formula & case & method & remark & energy of the transition state less that on the clean surface, both relative to the gas [eV] \\
\hline
reaction Ru(C6H6)(tmm)* + O* → Ru(cyclo[CCHCHCHCHCH])(tmm)* + OH* on Ru(0001) precovered with 10.1 O per nm² & 1.59 nm² cell, tmm: trimethylenemethane & optB88-vdW//rev-vdW-DF2 & the same calculation in rev-vdW-DF2 missed its lab check on clean surfaces' barriers; only an estimate, as no saddle converged; the clean surface's cell may differ in width & 0.89 \\